When LiAl5O8 (P4332) is calculated with r²SCAN, the formation energy is -3.23 eV per atom.